Computed values

Compound; Space group; System; Method; Remark; Result
monoclinic CsRbPdSe2; No. 12; -; DFT (PBEsol); -; atomic volume 30 Å^3/atom
NaAgN2O4; Fdd2; (100) surface, 7.7 Å film; DFT (PBEsol); -; E_surf 0.1 J m-2
hexagonal TlBr; No. 194; lead incorporated on the thallium sublattice, 1 in 18; DFT (PBEsol); doubtful; substitution energy E_sub 0.9 eV
cubic ordered In0.75Ga0.25Se; No. 221; -; optB88-vdW; doubtful; Debye temperature (elastic) 214.9 K
monoclinic Pt3Ni5; No. 12; -; HSE03; doubtful: the cells may be in different spin or electronic states, so their differences needn't come from the stated change; "electronic density of states near the Fermi level (within about 0.4 eV) 0.380 states/eV per atom; electron spin polarization in an energy window around E_F -26.96 %; highest spin moment of any atom 1.173 Bohr magnetons"
monoclinic YPd8Ga4; No. 12; mercury incorporated on the gallium sublattice, 1 in 8; r²SCAN+rVV10; -; electronic density of states near the Fermi level (within about 0.4 eV) 0.383 states/eV per atom
orthorhombic BiSbTe; No. 62; tin incorporated on the antimony sublattice, 1 in 8; rev-vdW-DF2; -; substitution energy E_sub 0.3 eV
hexagonal VMo2NbSe8; No. 187; arsenic incorporated on the selenium sublattice (site 4 of 4), 1 in 24; DFT (LDA); doubtful: it includes the strain energy of another functional's geometry; substitution energy E_sub 1.6 eV
(100)-oriented monoclinic Ba4PI5 surface; No. 12; 10.1 Å film; hybrid DFT (HSE06); -; calculated band-gap energy 2.6 eV
PtAg5; P-6m2; Au substituting for Ag (site 2 of 3), 1 in 20; DFT (r2SCAN); -; substitution energy E_sub -0.2 eV
TiPtPd; Pnma; neutral Pt vacancy, 24-atom cell; r²SCAN+SOC; -; electronic density of states near the Fermi level (within about 0.4 eV) 0.651 states/eV per atom
orthorhombic Mg3ZnS3Te; No. 25; -; SevenNet-0 (machine-learned potential); -; atomic volume 25 Å^3/atom